DFT results

According to AMSET without the carriers' screening of phonons (r2SCAN's bands fitted to HSE06's, with spin-orbit coupling), tetragonal AgCd2AlTe4 (space group I-42m) has a Seebeck coefficient with 10¹⁹ electrons per cm³ at 900 K by AMSET of -195 μV/K, a rate at which polar phonons scatter electrons in the pure crystal at 900 K of 90.2 per ps and a share of polar phonons in the pure crystal's scattering of electrons at 900 K of 91 %.